Calculated properties

Q: What does r2SCAN meta-GGA give for AlGaIn₃As₅ (Imm2)?
A: The harmonic mean of the directional hole effective masses is 0.099 m0.

Task: estimate the r2SCAN meta-GGA result for BaRbAs (F4̄3m) (remark: doubtful).
Answer: harmonic mean of the directional hole effective masses 1.222 m0